Calculated properties

At the DD-PBE0 on HSE06 geometries level, the N–Y complex (N_O–Y_Zr) in monoclinic zirconium dioxide (charge +1, spin 1/2, on the O site with 3 Zr at a mean 2.09 Å, about C1 symmetry, nucleus: O with 3 Zr at 2.07 to 2.12 Å, 2.71 Å from the atom with the most spin) shows an isotropic ¹⁷O HFCC of -8.91 MHz, an electron–nuclear dipolar coupling constant T for ¹⁷O (A∥ = A_iso + 2T) of -4.70 MHz, a ¹⁷O quadrupolar coupling constant CQ of -0.94 MHz and a Voronoi spin population of the atom of 0.027 electrons.
At the DD-PBE0 on HSE06 geometries level, the Ca–Nb complex (Ca_Hf–Nb_Hf) in baddeleyite-type hafnia (charge 0, spin 1/2, about C1 symmetry, nucleus: O with 3 Hf at 2.04 to 2.19 Å, 2.79 Å from the atom with the most spin) (remark: this charge is never the stable one) shows an isotropic ¹⁷O HFCC of -7.53 MHz, an electron–nuclear dipolar coupling constant T for ¹⁷O (A∥ = A_iso + 2T) of -7.21 MHz and a Voronoi spin population of the atom of 0.040 electrons.